W on Zr's site in amorphous Zr41Si11N48, mean over sites by RPBE on r2SCAN geometries (remark: not checked against measurements; a learned potential made the glass; some hops don't start from their lowest state; sites were chosen for an easy hop of the host's atom) -> activation barrier for a jump into an adjacent vacant Zr site 1.86 eV
copper in place of an zirconium atom in amorphous ZrB2, averaged over the different sites by PBEsol on r2SCAN geometries (remark: not checked against measurements; a learned potential made the glass; some hops end in hardly any well; sites were chosen for an easy hop of the host's atom) -> activation barrier for a jump into an adjacent vacant Zr site 0.71 eV